DFT results

When SrB2C2 (I4/mcm, tetragonal) is calculated with DD-RSH-CAM, the calculated largest energy gap near the Fermi level is 0.803 eV and the calculated energy separation between the highest filled and lowest empty states is 0.803 eV.